Simulation summary

SrCdSn2O6 [R3] by MACE-MPA-0 (machine-learned potential) -> incompressibility 134 GPa
HfNbO4 [I-4m2] by DFT (PBEsol) -> incompressibility 178 GPa
Sn3Si5GeC3 [Cm] by DFT (PBEsol) -> incompressibility 102 GPa
Cs3SO4F [P-43m] by SevenNet-l3i5 (machine-learned potential) -> incompressibility 24 GPa